Computed values

Formula & Space group & System & Method & Remark & Result \\
\hline
Cs₂NaLiSiO₄ & P1 & - & MACE-MPA-0 (machine-learned potential) & - & enthalpy of formation -2.19 eV per atom \\
TiRu₂Al & P4/mmm & - & GGA-PBEsol & - & lattice constant a 3.019 Å; unit-cell parameter c 5.997 Å \\
CaZrCo₄Si₄ & C2/m & Si_Co⁰ (site 1 of 2), 30-atom cell, from the pure elements & GGA-PBEsol & - & E_form 1.18 eV \\
TaNbC₂ & P-6m2 & (11-20)-oriented surface, 5.5 Å film & GGA-PBEsol & - & surface energy per unit area 2.32 J m-2 \\
Y₃Au₂ & P4/mbm & (100)-oriented surface, 8.0 Å film & GGA-PBEsol & - & near-Fermi-level density of states (DOS, window half-width ≈ 0.2 eV) 1.152 states/eV per atom \\
lonsdaleite Ge & - & (11-20)-oriented surface, 10.0 Å film, hydrogen-capped & DFT-LDA & doubtful: it includes the strain energy of another functional's geometry & surface energy γ relative to the bulk crystal and gas-phase H₂ 0.191 J m-2 \\
SnSSe & P2₁/m & isolated sheet, 2 layers & HSE06@PBE & - & calculated min. direct gap 1.754 eV \\
Pb₂Sc₂Se₅ & P-3m1 & Cl_Se (next to 3 Sc), 1 in 20 & rev-vdW-DF2 & - & substitution energy E_sub -1.01 eV \\